1. gaseous AlBr3(SMe2), name: tribromo(dimethyl sulfide)aluminium: ωB97X-D3(BJ) largest angle subtended at Al by Br and S 103 degrees